DFT results

O vacancy near the amorphous Al2O3/β-Ga2O3(-201) interface, 5.4 Å into the amorphous Al2O3 from interface 2, at a site bonded to 3 Al
functional: HISS
remark: one site in one model; a metastable level in HSE06; not converged with the cell's size; the same calculation in HSE06 missed its lab check
defect transition energy (+1/0) measured upward from the top of the β-Ga2O3 valence band: 4.79 eV

O vacancy near the amorphous SiO2/β-Ga2O3(-201) interface, 1.4 Å into the amorphous SiO2 from interface 1, at a site bonded to 2 Si
functional: TASK
remark: one site in one model; a metastable level in HSE06; the same calculation in HSE06 missed its lab check
defect transition energy (+1/0) measured upward from the top of the β-Ga2O3 valence band: 2.17 eV